C1 Ge3 Si4 [Pmm2], neutral Si_Ge (site 2 of 2), supercell size: 32 atoms, reference: pure elements by MS0 (remark: doubtful: it includes the strain energy of another functional's geometry) → formation energy -0.1 eV